Calculated properties

| Formula | Symmetry | Theory | Result |
|---|---|---|---|
| Pd5GeP | P4/mmm | r2SCAN meta-GGA | Vzz(Ge) 1.61 ×10²¹ V/m²; Ge quadrupolar asymmetry parameter ηQ 0.00; absolute value of eQV_zz/h at the germanium nucleus 7.65 MHz; maximum germanium nuclear quadrupole resonance (NQR) frequency 1.27 MHz; Vzz(P) 0.39 ×10²¹ V/m²; P quadrupolar asymmetry parameter ηQ 0.00 |
| Ca3Mg2Al7 | R-3m | r2SCAN meta-GGA | reflectivity for light of wavelength 450 nm 64 %; reflectivity for light of wavelength 550 nm 64 %; reflectivity for light of wavelength 633 nm 62 %; reflectivity for light of wavelength 650 nm 62 % |
| TiMn2C | P4/nmm | r2SCAN meta-GGA | occupation n_3d per Ti atom 2.8; occupied Ti 3d band center relative to the Fermi level -2.98 eV; occupation n_3d per Mn atom 5.6; occupied Mn 3d band center relative to the Fermi level -2.97 eV; occupation n_2p per C atom 3.4; occupied C 2p band center relative to the Fermi level -3.55 eV |
| AgBi2CuO2S2 | P-4m2 | r²SCAN shifted to the HSE06 gap | calculated absorption onset relative to the band gap 0.32 eV; direct absorption edge (α = 10 μm⁻¹) 2.61 eV; 589 nm absorption coefficient due to k-conserving transitions 3.3 per μm; maximum theoretical PV efficiency for a 0.5-micrometer-thick absorber (direct absorption only) 21.2 % |